Computed values

* La8Ga2Ti2O19 in Pm: HSE06 theoretical electronic band gap 4.0 eV
* orthorhombic KCN in Pmmn: HSE06 theoretical electronic band gap 6.9 eV
* C40H28CuN2O6 in P-1: HSE06 theoretical electronic band gap 2.2 eV
* SrTiAsF in P4/nmm: HSE06 theoretical electronic band gap 0.0 eV